Calculated properties

Q: What does r2SCAN+rVV10 give for indium(III) bromide (InBr3) (space group #12)?
A: The ΔEf is -1.01 eV per atom.
When it is measured, the formation enthalpy is -428.9 kJ/mol (298 K).

Task: estimate the r2SCAN result for LuOsIrB2 (space group #43).
Answer: ΔEf -0.67 eV per atom